CsNS (No. 38) by PBEsol+D3(BJ) -> average DOS within approximately ±0.2 eV of the Fermi level 0.776 states/eV per atom, average electron speed at the Fermi level 3.414 10⁵ m/s
YAH (yttrium orthoaluminate) by revPBE (remark: doubtful: it includes the strain energy of another functional's geometry) -> E − E(I4/mcm) 47.66 meV/atom